First-principles data

Within binary-encounter-Bethe (BEB) theory on Hartree-Fock orbitals with an ωB97M-V threshold, gaseous TiCl3(dmae) (name: trichloro(2-dimethylaminoethoxo)titanium) (remark: not checked against measurements) is found to have a maximum of the total ionization cross section σ_ion(E) for electron collisions of 24.9 Å² and an incident electron energy at maximum ionization cross section of 78 eV. gaseous AlH3(NCMe) (name: (acetonitrile)trihydridoaluminium) was studied in binary-encounter-Bethe (BEB) theory on Hartree-Fock orbitals with an ωB97M-V threshold (remark: this method missed its lab check), where its maximum of the total ionization cross section σ_ion(E) for electron collisions equals 10.5 Å². gaseous SnMe3(OMe) (name: methoxotrimethyltin) was studied in binary-encounter-Bethe (BEB) theory on G0W0 levels//ωB97X-D3(BJ) (remark: this method missed its lab check), where its maximum of the total ionization cross section σ_ion(E) for electron collisions equals 18.7 Å². Within binary-encounter-Bethe (BEB) theory on Hartree-Fock orbitals with an ωB97M-V threshold, gaseous GeF4(NH3) (name: amminetetrafluorogermanium) (remark: this method missed its lab check) is found to have a maximum of the total ionization cross section σ_ion(E) for electron collisions of 8.66 Å². gaseous WOCl3 (name: trichlorooxotungsten) was studied in binary-encounter-Bethe (BEB) theory on G0W0 levels//ωB97X-D3(BJ) (remark: not checked against measurements), where its maximum of the total ionization cross section σ_ion(E) for electron collisions equals 15.8 Å² and its incident electron energy at maximum ionization cross section equals 74 eV. gaseous SiF3(hmds) (name: (bis(trimethylsilyl)amino)trifluorosilane) was studied in binary-encounter-Bethe (BEB) theory on Hartree-Fock orbitals with an ωB97M-V threshold (remark: this method missed its lab check), where its maximum of the total ionization cross section σ_ion(E) for electron collisions equals 28.3 Å². gaseous CrCl4 (name: chromium tetrachloride) was studied in binary-encounter-Bethe (BEB) theory on G0W0 levels//ωB97X-D3(BJ) (remark: not checked against measurements), where its maximum of the total ionization cross section σ_ion(E) for electron collisions equals 16.4 Å² and its incident electron energy at maximum ionization cross section equals 74 eV. Within binary-encounter-Bethe (BEB) theory on G0W0 levels//ωB97X-D3(BJ), gaseous SnI4 (name: tin tetraiodide) (remark: this method missed its lab check) is found to have a maximum of the total ionization cross section σ_ion(E) for electron collisions of 25.8 Å². gaseous Pt(CO)2(PF3) (name: dicarbonyl(trifluorophosphine)platinum) was studied in binary-encounter-Bethe (BEB) theory on G0W0 levels//ωB97X-D3(BJ) (remark: not checked against measurements), where its maximum of the total ionization cross section σ_ion(E) for electron collisions equals 18.3 Å² and its incident electron energy at maximum ionization cross section equals 92 eV. gaseous TeMe(vinyl) (name: methyl(vinyl)tellurium) was studied in binary-encounter-Bethe (BEB) theory on G0W0 levels//ωB97X-D3(BJ) (remark: this method missed its lab check), where its maximum of the total ionization cross section σ_ion(E) for electron collisions equals 14.3 Å². Within binary-encounter-Bethe (BEB) theory on Hartree-Fock orbitals with an ωB97M-V threshold, gaseous TeMe(SMe) (name: (methanethiolato)(methyl)tellurium) (remark: this method missed its lab check) is found to have a maximum of the total ionization cross section σ_ion(E) for electron collisions of 14.9 Å². Within binary-encounter-Bethe (BEB) theory on G0W0 levels//ωB97X-D3(BJ), gaseous RuH2(PF3)3 (name: dihydridotris(trifluorophosphine)ruthenium) (remark: not checked against measurements) is found to have a maximum of the total ionization cross section σ_ion(E) for electron collisions of 24.2 Å² and an incident electron energy at maximum ionization cross section of 100 eV. Within binary-encounter-Bethe (BEB) theory on G0W0 levels//ωB97X-D3(BJ), gaseous Ir(CO)(PF3) (name: carbonyl(trifluorophosphine)iridium) (remark: not checked against measurements) is found to have a maximum of the total ionization cross section σ_ion(E) for electron collisions of 16.1 Å² and an incident electron energy at maximum ionization cross section of 86 eV. gaseous SnF3Br (name: bromotrifluorotin) was studied in binary-encounter-Bethe (BEB) theory on Hartree-Fock orbitals with an ωB97M-V threshold (remark: this method missed its lab check), where its maximum of the total ionization cross section σ_ion(E) for electron collisions equals 8.78 Å². Within binary-encounter-Bethe (BEB) theory on Hartree-Fock orbitals with an ωB97M-V threshold, gaseous SnHBr (name: bromohydridotin) (remark: this method missed its lab check) is found to have a maximum of the total ionization cross section σ_ion(E) for electron collisions of 9.13 Å². gaseous In(acac)3 (name: tris(acetylacetonato)indium) was studied in binary-encounter-Bethe (BEB) theory on G0W0 levels//ωB97X-D3(BJ) (remark: this method missed its lab check), where its maximum of the total ionization cross section σ_ion(E) for electron collisions equals 52.8 Å². gaseous SbH2(OtBu) (name: (tert-butoxo)dihydridoantimony) was studied in binary-encounter-Bethe (BEB) theory on Hartree-Fock orbitals with an ωB97M-V threshold (remark: this method missed its lab check), where its maximum of the total ionization cross section σ_ion(E) for electron collisions equals 16.8 Å². Within binary-encounter-Bethe (BEB) theory on G0W0 levels//ωB97X-D3(BJ), gaseous 1,4-C6H4F2 (name: 1,4-difluorobenzene) (remark: this method missed its lab check) is found to have a maximum of the total ionization cross section σ_ion(E) for electron collisions of 14.5 Å². gaseous Sn(O2CH)2 (name: bis(formato)tin) was studied in binary-encounter-Bethe (BEB) theory on Hartree-Fock orbitals with an ωB97M-V threshold (remark: this method missed its lab check), where its maximum of the total ionization cross section σ_ion(E) for electron collisions equals 11.8 Å². Within binary-encounter-Bethe (BEB) theory on Hartree-Fock orbitals with an ωB97M-V threshold, gaseous CF2ClI (name: chlorodifluoroiodomethane) (remark: this method missed its lab check) is found to have a maximum of the total ionization cross section σ_ion(E) for electron collisions of 10.6 Å². gaseous SeCl3 (name: selenium trichloride) was studied in binary-encounter-Bethe (BEB) theory on Hartree-Fock orbitals with an ωB97M-V threshold (remark: this method missed its lab check), where its maximum of the total ionization cross section σ_ion(E) for electron collisions equals 12.8 Å². gaseous c-Si6H12 (name: cyclohexasilane) was studied in binary-encounter-Bethe (BEB) theory on G0W0 levels//ωB97X-D3(BJ) (remark: this method missed its lab check), where its maximum of the total ionization cross section σ_ion(E) for electron collisions equals 26.9 Å². gaseous GeMe2Cl (name: chlorodimethylgermanium) was studied in binary-encounter-Bethe (BEB) theory on G0W0 levels//ωB97X-D3(BJ) (remark: this method missed its lab check), where its maximum of the total ionization cross section σ_ion(E) for electron collisions equals 13.8 Å². Within binary-encounter-Bethe (BEB) theory on G0W0 levels//ωB97X-D3(BJ), gaseous SbCl2(SH) (name: dichloro(sulfanyl)antimony) (remark: this method missed its lab check) is found to have a maximum of the total ionization cross section σ_ion(E) for electron collisions of 15.6 Å².